Computed values

reaction MoCp(CO)2(NO)* → MoCp(CO)2* + NO* on Mo(110) precovered with 9.1 NH per nm², simulation cell of 1.75 nm² in the surface plane / harmonic transition-state theory on RPBE//rev-vdW-DF2 (remark: the layer has a lower arrangement that the search missed; the layer rearranges into a higher form than its reference, and a lower one may exist; may be too fast, as any rise to the separated fragments isn't counted) / log10 of the forward rate constant in s⁻¹ at 200 °C 2.9 / log10 of the forward rate constant in s⁻¹ at 300 °C 4.6 / log10 of the forward rate constant in s⁻¹ at 400 °C 5.9 / log10 of the reactive sticking coefficient at 300 °C, neglecting site blocking by the layer 0.0